Computed values

At the r2SCAN molecular dynamics level, one impact of a neutral 25 eV He atom on bare W(100) (incident along the normal, on a line that passes 1.19 Å from W at the top and 1.11 Å from W 1.5 Å below the top, slab at 0 K) (remark: one trajectory, not a mean) shows a max. He depth relative to the highest host atom (positive below, negative above) of 0.70 angstrom, a closest-approach distance r_min of the projectile to any tungsten atom of 1.05 angstrom and a largest recoil energy imparted to any one tungsten atom of the target of 1.35 eV.